With mTASK, we obtain for monoclinic BaS3Sn (C2/m) a photon energy at which the absorption coefficient reaches 10 μm⁻¹ of 3.933 eV, a R at 589 nm of 12.84 %, an index of refraction at 589 nm of 2.116, an imaginary refractive index (589 nm) of 0.000, an index of refraction at 193 nm of 2.348 and an imaginary refractive index (193 nm) of 1.020.
Calculations on the (110) surface of Ba2AuP (Fm-3m) (11.0 Å film) with HSE03 (remark: doubtful: it includes the strain energy of another functional's geometry) yield a surface energy σ of 0.5 J/m^2.
Calculations on a substitutional N impurity at the C site (site 6 of 8) in monoclinic C8Si5W3 (Pm) (sublattice concentration 1/16) with DFT-r2SCAN yield a cell length a of 5.634 angstrom, a lattice constant b of 3.070 angstrom, a lattice parameter c of 10.47 angstrom, an average bond length at the dopant site (4 nearest neighbors) of 1.968 angstrom and an atomic volume change ΔΩ/Ω0 of -0.457 %.
With HSE03, we obtain for a substitutional Ta impurity at the Zr site in tetragonal CoTi4Zr (P4/mmm) (sublattice concentration 1/4) a mean density of states in a window of roughly ±0.4 eV centred on EF of 0.855 states/eV per atom, a spin polarisation of the electronic states near the Fermi level of 2.92 %, a cell spin magnetic moment of 1.869 μ_B and a maximum atom-resolved spin moment of 1.534 μ_B.
Calculations on CaIrZn2 (Cmcm) with DFT-PBEsol yield a ΔHf of -0.3 eV/atom.
Calculations on CaZn2AlSi (I-4m2) with PET-OMAD-S (machine-learned potential) yield a bulk elastic modulus of 68 GPa.
With DFT-HSE06, we obtain for a substitutional P impurity at the C site (next to 1 Nb and 3 Ta) in trigonal C4NbSiTa2 (P3m1) (sublattice concentration 1/16) a mean density of states in a window of roughly ±0.4 eV centred on EF of 0.288 states/eV per atom.
Calculations on the (001) facet of monoclinic P4V (C2/m) (d_slab = 14.6 Å) with DFT-PBEsol yield a WF of 5.2 eV.